Task: estimate the DFT (r2SCAN) result for MgVO3 (Cmcm) (-2% biaxial strain in the (010) plane).
Answer: first-shell O bond distance (max.) 2.021 angstrom and (010) out-of-plane strain 1.687 %

Task: estimate the PET-MAD-S 1.6 (machine-learned potential) result for SnHg2S2Te (P3m1).
Answer: minimum optical phonon frequency ω_min at the Γ point (imaginary modes negative) -68.19 cm-1

Q: What does r2SCAN+D3(BJ) give for C8H6N2O2Se4 (P-1) ((100) biaxial strain, ε = +0.8%)?
A: The V/N is 13.2 Å³ per atom.

Task: estimate the DFT (r2SCAN) result for MnFe2 (Cmcm) (remark: without LO-TO splitting).
Answer: ω_max(Γ) 321 cm-1

Q: What does DFT (PBEsol) give for intermetallic NpAl3 (Pm-3m)?
A: The magnetic moment per atom is 0.00 Bohr magnetons per atom.

Q: What does DFT-LDA give for intermetallic Ir3CuZn4 (Cmcm) (remark: doubtful: it includes the strain energy of another functional's geometry)?
A: The energy relative to the I4/mmm ordering is -9.706 meV atom⁻¹.

Task: estimate the r2SCAN+rVV10 result for Mg2Sn3ZnO6 (magnesium tin zinc oxide) (Pm).
Answer: V/N 15.4 Å³ per atom

Q: What does GW (G₀W₀@r2SCAN) give for Ca2HfTiO6 (calcium hafnium titanium oxide) (I4/m) (pressurized to 1.5 GPa)?
A: The calculated direct band gap is 4.941 eV.